Simulation summary

Compound & Space group & Theory & Result & observed \\
\hline
CrLuSe$_3$ & Cmcm & r2SCAN & magnetic moment per atom 0.6 μ_B/atom & - \\
Sn$_5$Rh$_3$Y$_2$ & Ibam & r2SCAN & maximum magnetic moment on an individual atom 0.20 μB; saturation magnetization 0.00 T; absolute value of the spin polarization at E$_F$ 0.0 %; energy advantage of parallel spin alignment over the best alternative arrangement -2 meV per magnetic atom & - \\
face-centered cubic iridium & - & r2SCAN & magnetic moment per atom 0.0 μ_B/atom & - \\
Rb2K2Nb4V2O17 & P-3m1 & r²SCAN+rVV10 & shear modulus G 52 GPa; tensile modulus 125 GPa & - \\
MgAl2O4 spinel & Fd-3m & HSE06 & magnetic moment per atom 0.0 μ_B/atom & - \\
gamma-magnesium orthogermanate & - & r2SCAN & shear modulus G 109.1 GPa; tensile modulus 272 GPa & shear modulus 110 GPa (spinel, single crystal, 298 K) \\
TiCr$_2$Li$_3$O$_6$ & C2/m & r²SCAN+U & cell volume per atom 9 Å³/atom & - \\
MoWMgO$_7$ & R3m & r2SCAN & cell volume per atom 21 Å³/atom & - \\